Calculated properties

1. In2Al3PAs4 in R3m, neutral As vacancy (next to 4 In), 40-atom cell: r²SCAN+D3(BJ) (remark: doubtful: the moment doesn't fit the electron count, so bands are partly filled on this k-mesh) calculated HOMO-LUMO energy gap ΔEHL 0.000 eV
2. Ba2CaS4Sr in P2/m, substitutional arsenic impurity at the sulfur site (next to 3 Ba, 1 Ca and 2 Sr), substituted fraction x = 1/16: r2SCAN meta-GGA unit-cell edge length a 7.557 Å, lattice constant b 4.376 Å, lattice constant c 7.554 Å, ⟨d⟩ from the doped site to its 6 NNs 3.165 Å, per-atom volume change ΔV/V0 1.065 %
3. GeS2SiY4 in I-4m2, substitutional arsenic impurity at the germanium site, substituted fraction x = 1/4: HSE06 hybrid DFT (remark: doubtful: it includes the strain energy of another functional's geometry) substitutional energy -1.85 eV
4. AlBa2Te4 in P2_1/m, neutral tellurium vacancy (site 2 of 3), 28-atom cell, μi = μi(pure element): DFT (PBEsol) (remark: doubtful: the k-mesh, or the interpolation on it, may be too coarse) ΔEf 2.23 eV
5. La2Cu3Ge in Fmmm, neutral Ge-on-Cu antisite (site 2 of 2), 36-atom cell: rev-vdW-DF2 density of states within about 0.4 eV of the Fermi energy 0.679 states/eV per atom
6. VRu3 in P63/mmc, (10-10) surface, 14.0 Å film: r2SCAN meta-GGA density of states within about 0.2 eV of the Fermi energy 1.223 states/eV per atom
7. Hf3Ir6Sc2Y in Immm: r2SCAN meta-GGA density of states within about 0.4 eV of the Fermi energy 0.532 states/eV per atom, shear modulus (VRH average) 68.75 GPa, Young's modulus (Voigt–Reuss–Hill average) 184.0 GPa, energy of mixing ΔE_mix (reference states: ScHfIr2 and YHfIr2, both in space group I4/mmm) 5.280 meV per atom, isotropic Poisson ratio (VRH) 0.339, speed of sound (longitudinal, polycrystalline) 4.365 km/s
8. Zn2WMoN4 in P-6m2, (11-20) surface, 7.2 Å film: PET-OMat-S (machine-learned potential) E_surf 1.94 J m⁻²
9. MgS2SeTeZn3 in Pm: PBEsol+D3(BJ) mh* (harmonic average over directions) 0.308 m0
10. Al2CoCuNi(11-20) in P3m1, d_slab = 3.9 Å: mBEEF (remark: doubtful: it includes the strain energy of another functional's geometry) E_surf 1.71 J m⁻²
11. MnZrS3 in P21/m, (001) surface, 14.4 Å film: DFT (PBEsol) work function Φ 5.11 eV
12. AlH5K2 in P4/mmm, substitutional silicon impurity at the aluminum site, substituted fraction x = 1/4: HSE06 hybrid DFT (remark: doubtful) M_tot per cell 0.250 Bohr magnetons, maximum atom-resolved spin moment 0.023 Bohr magnetons
13. Br3Ce(0001) in P6_3/m, d_slab = 12.9 Å: DFT (PBEsol) magnetic moment 0.25 Bohr magnetons per atom
14. perovskite CaO3Ru: r2SCAN meta-GGA magnetic moment 0.40 Bohr magnetons per atom
15. Al3Sc3Si2Zn(10-10) in P-62m, d_slab = 11.6 Å: HSE06 hybrid DFT density of states within about 0.2 eV of the Fermi energy 0.239 states/eV per atom
16. Cs2PdSb2 in C2/c: HSE06 hybrid DFT calculated widest band gap in the vicinity of the Fermi level 1.305 eV, calculated HOMO-LUMO energy gap ΔEHL 1.305 eV